compound	space group	method	electronic DOS in a window of about ±0.2 eV centered on the Fermi energy [states/eV per atom]
Hf3Se4Te2	C2/m, monoclinic	vdW-DF-cx	0.089